{"formula": "RbLi2ScCl6", "sg": "R-3", "xc": "r2SCAN+rVV10 shifted to the HSE06 gap", "real part of the refractive index at 589 nm with the electric field perpendicular to c": 1.67, "refractive index along the c axis at 589 nm": 1.65}
{"formula": "Pb2Cu(BO3)2", "sg": "P2_1/c", "xc": "r2SCAN shifted to the HSE06 gap", "refractive index at 589 nm at 7° to the c axis": 2.01, "index of refraction for b-polarized light (589 nm)": 2.11, "refractive index at 589 nm nearly parallel to a*": 2.12}
{"formula": "Li4BiMnO6", "sg": "C2", "xc": "r2SCAN+U shifted to the HSE06 gap", "refractive index at 589 nm at 35° to the c axis": 2.03, "index of refraction at 5° to the b-axis for a wavelength of 589 nm": 2.10, "index of refraction at 16° to the a-axis for a wavelength of 589 nm": 2.22}
{"formula": "CdGa2TeSe3", "sg": "P1", "xc": "r2SCAN+rVV10 shifted to the HSE06 gap", "index of refraction at 55° to the a-axis for a wavelength of 589 nm": 2.92, "index of refraction at 18° to the b-axis for a wavelength of 589 nm": 2.95, "refractive index at 589 nm at 25° to the c axis": 3.01}
{"formula": "CaTiSi2O7", "sg": "C2", "xc": "r2SCAN shifted to the HSE06 gap", "refractive index along the c axis at 589 nm": 1.85, "index of refraction for b-polarized light (589 nm)": 1.88, "refractive index at 589 nm normal to the bc plane": 1.90}
{"formula": "LaCeCu2O2Se2", "sg": "P4mm", "xc": "r2SCAN shifted to the HSE06 gap", "real part of the refractive index at 589 nm with the electric field perpendicular to c": 2.54, "refractive index along the c axis at 589 nm": 2.45}
{"formula": "BaMgO2", "sg": "P3121", "xc": "r2SCAN shifted to the HSE06 gap", "real part of the refractive index at 589 nm with the electric field perpendicular to c": 1.83, "refractive index along the c axis at 589 nm": 1.84}
{"formula": "K2AgCaCl5", "sg": "Cmc2_1", "xc": "r2SCAN+rVV10 shifted to the HSE06 gap", "refractive index at 589 nm for light polarized along a": 1.72, "index of refraction for b-polarized light (589 nm)": 1.71, "refractive index along the c axis at 589 nm": 1.71}